Computed values

Q: What does PBEsol + non-self-consistent spin-orbit coupling on rescaled r2SCAN geometries give for a freestanding 0.64-nm-thick (110)-oriented thin film of cubic IrAl (#221) (3-atomic-layer slab, ordered O adsorption on the top side at a coverage of 7.9 × 10¹⁴ atoms/cm²)?
A: The DOS at EF per conductor atom is 0.458 states/(eV atom).